Compound; Space group; System; Method; Remark; Formation enthalpy [eV]
spinel cadmium indium oxide; Fd-3m; neutral H interstitial defect (H(i)), 28-atom cell, chemical potentials of the pure elements; RPBE; doubtful: it includes the strain energy of another functional's geometry; 0.78
ordered Sn0.5Ge0.5Se0.5Te0.5; R3m; neutral Cu interstitial defect (Cu(i)), 28-atom cell, chemical potentials of the pure elements; DFT (PBE); doubtful; 1.23
SnAu5; R32; neutral Sn vacancy (V(Sn)), 24-atom supercell, Sn-rich conditions; DFT (PBE); doubtful: it includes the strain energy of another functional's geometry; 1.02
ordered Ga0.8Al0.2As; I-4; neutral Li interstitial defect (Li(i)), 30-atom cell, chemical potentials of the pure elements; DFT (PBEsol); -; 0.29